alpha-Al2O3 in R-3c, Na on Al's site, charge -2
functional: DFT-HSE06
Na–O distance to the 3 nearest O neighbors: 2.02 angstrom
longitudinal force constant ΦL(Na–O) for the 3 O atoms nearest to Na: 7.6 eV/Å²
sodium–oxygen separation for the 4th to 6th closest neighbouring oxygen atoms: 2.21 angstrom
bond-stretching force constant k between Na and its 4th through 6th closest O atoms: 2.3 eV/Å²

gas-phase reaction Ti(NEt2)(OMe)3 → TiH(OMe)3 + EtN=CHMe
functional: transition-state theory on PBE0-D3(BJ)
remark: not checked against measurements
log10 of the first-order rate coefficient at the high-pressure limit, in s⁻¹, at 200 °C: -7.8
log10 of the first-order rate coefficient at the high-pressure limit, in s⁻¹, at 300 °C: -4.2
log10 of the first-order rate coefficient at the high-pressure limit, in s⁻¹, at 400 °C: -1.7